Calculated properties

1. Ba3Mg2 (space group P-3m1): r²SCAN E_form 0.0 eV per atom
2. hexagonal V₄InGeN₂ (space group P6̄m2): GGA-PBEsol electronic DOS in a window of about ±0.2 eV centered on the Fermi energy 0.827 states/eV per atom, polycrystalline shear modulus in the Voigt-Reuss-Hill approximation 93.69 GPa, Hill Young's modulus EH 241.0 GPa, elastic modulus C11 290.6 GPa, elastic modulus C12 131.0 GPa, elastic modulus C13 136.2 GPa
3. IrCo4 (space group I4/m): GGA-PBEsol electronic DOS in a window of about ±0.2 eV centered on the Fermi energy 1.637 states/eV per atom, spin polarization near the Fermi level -4.69 %, polycrystalline shear modulus in the Voigt-Reuss-Hill approximation 128.8 GPa, Hill Young's modulus EH 320.8 GPa, elastic modulus C11 349.4 GPa, elastic modulus C12 131.4 GPa
4. tetragonal ZnIn₂SnP₄ (space group I4̄2m): GGA-PBEsol hole effective mass mh* harmonically averaged over directions 0.128 mₑ, polycrystalline shear modulus in the Voigt-Reuss-Hill approximation 35.82 GPa, Hill Young's modulus EH 91.71 GPa, elastic modulus C11 100.0 GPa, elastic modulus C12 53.55 GPa, elastic modulus C13 53.99 GPa
5. trigonal TiHf₂S₄Se₂ (space group P3̄m1): vdW-DF-cx (remark: doubtful: the gap is so narrow that the bands may be inverted) hole effective mass mh* harmonically averaged over directions 0.293 mₑ
6. CdZn4SSe4 (space group I-4m2): HSE06 minimum optical phonon frequency ω_min at the Γ point (imaginary modes negative) 43.61 1/cm
7. cubic Te (space group Pm3̄m): rSCAN electronic DOS in a window of about ±0.2 eV centered on the Fermi energy 0.563 states/eV per atom, average vF 15.65 10⁵ m/s
8. KCuC2 (space group P4/mmm): AFQMC cohesive energy per atom 4.672 eV per atom
9. cubic MgScPtCu (space group F4̄3m): PET-MAD-S 1.6 (machine-learned potential) minimum optical phonon frequency ω_min at the Γ point (imaginary modes negative) 98.68 1/cm
10. Ti3PdAg2 (space group P4/mmm): r2SCAN+D3(BJ)-ATM magnetization M 0.5 μB/atom
11. monoclinic Sc₄InGaN₆ (space group P2/m): PET-OMat-S (machine-learned potential) cell volume per atom 12 Å^3/atom
12. orthorhombic Sc₃GaO₆ (space group Cmc2₁), P = 12 GPa: GGA-PBEsol cell volume per atom 10 Å^3/atom